Calculated properties

RPBE//rev-vdW-DF2 run on an adlayer of atomic H on Si-terminated hexagonal MoSi2(10-11), 1.07 nm² cell (remark: not checked against measurements) finished: E_f per adsorbate at 0.9 nm⁻² (average, referenced to H₂(g)) = -0.31 eV, E_f per adsorbate at 3.7 nm⁻² (average, referenced to H₂(g)) = -0.27 eV, E_f per adsorbate at 5.6 nm⁻² (average, referenced to H₂(g)) = -0.22 eV, E_f per adsorbate at 11.2 nm⁻² (average, referenced to H₂(g)) = -0.16 eV, E_f per adsorbate at 13.1 nm⁻² (average, referenced to H₂(g)) = -0.13 eV, E_f per adsorbate at 15.0 nm⁻² (average, referenced to H₂(g)) = -0.12 eV
r²SCAN+rVV10//rev-vdW-DF2 run on an adlayer of atomic N on Si-terminated C49-TiSi2(021) (axes a < c < b), 1.36 nm² cell (remark: not checked against measurements; the surface itself rearranges; lies above a mixture of thinner and denser layers in rev-vdW-DF2; may be far too high, as forms that rebuild the surface were set aside) finished: E_f per adsorbate at 11.8 nm⁻² (average, referenced to N₂(g)) = -1.02 eV, E_f per adsorbate at 14.7 nm⁻² (average, referenced to N₂(g)) = -1.04 eV
RPBE//rev-vdW-DF2 run on N-covered Mo(111) surface (atomic N adlayer), surface cell area 1.2 nm² (remark: the surface itself rearranges; at best metastable in rev-vdW-DF2) finished: E_f per adsorbate at 18.3 nm⁻² (average, referenced to N₂(g)) = -0.43 eV
optB88-vdW//rev-vdW-DF2 run on N-covered Rh(211) surface (atomic N adlayer), surface cell area 1.07 nm² (remark: the surface itself rearranges; may be far too high, as forms that rebuild the surface were set aside) finished: E_f per adsorbate at 15.0 nm⁻² (average, referenced to N₂(g)) = 0.50 eV